crystal & symmetry & case & theory & result \\
\hline
AcScO3 & Pnma & spin polarisation off & r2SCAN+U & formation energy from the elements -3.91 eV/atom \\
La4Pt3Si2Te2 & Imm2 & - & DFT-PBE & atomic volume 25.5 Å³ per atom \\
CsAgMnO3 & Pbcm & - & r2SCAN+U & mass density 5.57 g/cc; formation energy with respect to competing phases 22 meV/atom \\
La2SnS4 & I-42d & - & r2SCAN+rVV10 & atomic volume 23.8 Å³ per atom \\
Na4PbS4 & P-421c & - & DFT-r2SCAN & atomic volume 24.2 Å³ per atom \\
Sr2LuSbO6 & I4/m & - & DFT-r2SCAN & net magnetization 0.00 μB per atom \\
lithium antimonide (Li3Sb) & Fm-3m & - & DFT-r2SCAN & net magnetization 0.00 μB per atom \\
RbPd2AuS4 & Cmmm & - & r2SCAN+rVV10 & atomic volume 26.8 Å³ per atom \\